- Ba2ZrTiO6 in Fm-3m: PW91 ΔEf -3.47 eV/atom
- β-Si3N4 in P63/m, (0001) surface, 7.3 Å film: PET-OMAD-S (machine-learned potential) surface energy per unit area 2.83 J m-2; vs observed: Si3N4 (phase not stated): mean surface energy = 1.8 J/m² (clean powder surface)
- InAlPAs in Pmm2, neutral Al interstitial, 32-atom cell, from the pure elements: PBE+D3(BJ) (remark: doubtful: it includes the strain energy of another functional's geometry) defect formation enthalpy ΔHf 3.50 eV
- C5 Si4 Sn1 in P3m1, trigonal, substitutional germanium impurity at the tin site, 1 out of 4: r2SCAN+rVV10 (remark: doubtful: it includes the strain energy of another functional's geometry) energy of substitution -1.82 eV
- Mo(0 0 1) slab, film thickness 15.8 Å: optB88-vdW (remark: doubtful: it includes the strain energy of another functional's geometry) surface energy per unit area 3.34 J m-2; vs observed: Mo (Im-3m): mean surface energy = 1.96 J/m² (solid-vapor, at the melting point)
- Hf1 N3 Zr2(10-10) slab in P-3m1, trigonal, film thickness 8.4 Å: PBE surface energy per unit area 2.44 J m-2
- InGa3AlPAs4 in Cm: r2SCAN density ρ 4.860 g cm⁻³, average nearest-neighbour interatomic distance 2.441 angstrom, lattice constant a 21.00 angstrom, b-axis lattice constant 4.034 angstrom, lattice constant c 5.710 angstrom, lattice parameter β (conventional cell) 105.7 deg
- Al2 In3 P5 in R3m, rhombohedral: PET-OMat-S (machine-learned potential) isotropic shear modulus μ (Hill approximation) 36.33 GPa, Hill-averaged Young's modulus 92.27 GPa, single-crystal elastic constant C11 120.4 GPa, single-crystal elastic constant C12 42.48 GPa, single-crystal elastic constant C13 35.24 GPa, single-crystal elastic constant C33 134.9 GPa
- Ga4 Se3 Te1 in P2/m, monoclinic, 2D sheet, 2 layers thick: HSEsol calculated bandgap 1.90 eV
- L10 AuCu: PBEsol mean density of states in a window of roughly ±0.2 eV centred on EF 0.308 states/eV per atom, ⟨vF⟩ 10.85 10⁵ m/s
- Ge2 Ni1 Pd1(1 0 0) slab in Pmn2_1, orthorhombic, film thickness 5.3 Å: r2SCAN workfunction 4.40 eV
- Mo1 S6 W2 in Cm, monoclinic, 2D sheet, 2 layers thick: HSE06@PBE calculated smallest valence-to-conduction band gap at the same k-point 2.221 eV